grain boundary diffusion of Si along the Σ5 (210)[001] symmetric tilt grain boundary in fcc Rh
functional: r²SCAN
remark: this method missed its lab check
segregation energy from its most stable site in bulk Rh (negative if bound): -0.91 eV